Simulation summary

Ta2In2O5 (Amm2) / DFT (r2SCAN) / net magnetic moment μ: 0.00 μB/atom
Ni4MoP (P4/nmm) / DFT (r2SCAN) / E_form: -0.17 eV atom⁻¹
Zn5Au3La (P4/nmm), nonmagnetic calculation / DFT (r2SCAN) / ρ: 10.72 g cm⁻³ / crystal binding energy relative to isolated atoms: 2.81 eV atom⁻¹ / DOS(E_F): 0.367 per eV per atom
HfSc7O4N4 (P4/mmm) / DFT (r2SCAN) / atomic volume: 11.2 Å3/atom
MoBO3 (R-3c) / DFT (r2SCAN) / shear modulus G: 77 GPa / elastic modulus (E): 205 GPa
In2CuGeO6 (P2_1) / DFT (r2SCAN) / atomic volume: 11.5 Å3/atom
VS (P63/mmc) / r2SCAN+rVV10 / maximum local moment m_max: 2.19 μB / μ_0M_s: 0.00 T / energy gain of the FM state over the most stable alternative spin configuration: -363.9 meV per magnetic atom
Nb2SeO6 (P1) / r2SCAN+rVV10 / ρ: 4.87 g cm⁻³ / energy relative to competing phases: 31 meV/atom / crystal binding energy relative to isolated atoms: 6.08 eV atom⁻¹
NaAlPo2 (I-42d), (110) surface / DFT (r2SCAN) / E_surf: 0.27 J/m²
Si3As2S3 (P1) / r2SCAN+rVV10 / atomic volume: 23.5 Å3/atom
Y2CoNi (I41md) / DFT (r2SCAN) / net magnetic moment μ: 0.00 μB/atom
MoSr2BaSe6 (P2) / DFT (r2SCAN) / net magnetic moment μ: 0.00 μB/atom
CrGe2(101) surface (I4/mcm) / DFT (r2SCAN) / E_surf: 0.93 J/m²
TiCrAs (Pnma) / DFT (r2SCAN) / shear modulus G: 84 GPa / elastic modulus (E): 207 GPa
Au2CmBr5 (I4/m) / r2SCAN+rVV10 / E_form: -0.98 eV atom⁻¹
Ti2TaC (P21/m), no spin / DFT (r2SCAN) / E_form: -0.51 eV atom⁻¹
CsPO3 (P213) / r2SCAN0 / calculated band gap E_g: 7.80 eV
Cr8Th3LaSi8 (P4/mmm) / DFT (r2SCAN) / ρ: 6.77 g cm⁻³ / energy relative to competing phases: -8 meV/atom / crystal binding energy relative to isolated atoms: 4.92 eV atom⁻¹ / DOS(E_F): 0.21 per eV per atom
IrO3F (P2_1/c) / r2SCAN+rVV10 / atomic volume: 11.8 Å3/atom
CoZnAg2S3 (Ima2) / r2SCAN+rVV10 / atomic volume: 17.8 Å3/atom
MoSi2O7 (Pnc2) / r2SCAN+rVV10 / E_form: -2.62 eV atom⁻¹
Rb5GeO3N2H3 (P-1), gap: HSE06, wavelength: 589, thickness: 500 / r2SCAN with independent particles and HSE06's gap, where absorption reaches 1 per μm (remark: 0.52 eV above the gap) / optical absorption edge taken at α = 1 μm⁻¹: 3.51 eV
ZrSi2N4 (I-4) / DFT (r2SCAN) / E_form: -1.27 eV atom⁻¹
MgAg4CaO4 (C2) / DFT (r2SCAN) / net magnetic moment μ: 0.00 μB/atom